Calculations on trigonal Nb4CSb2P in P-3m1 with PET-OMat-S (machine-learned potential) yield a volume of 17.6 Å³ per atom. With PBEsol, we obtain for orthorhombic Y2AlN3 in Immm ((010)-plane biaxial strain: +2.4%) a volume of 12.9 Å³ per atom.